Calculated properties

We ran rev-vdW-DF2 on the reaction Ru(hfac)2(CO)2* → Ru(hfac)(CO)2* + hfac* on Ru(0001) precovered with 0.6 hfac per nm² (1.59 nm² cell, hfac: hexafluoroacetylacetonate) (remark: DFT didn't follow the whole path) and found that its Ru-O distance in the transition state (breaking bond) is 2.22 Å, its magnitude of the transition state's imaginary frequency (rigid slab) is 92 cm-1, its net Bader charge on the adsorbate in the transition state is -1.63 e and its zero-point correction to the forward barrier is -0.03 eV.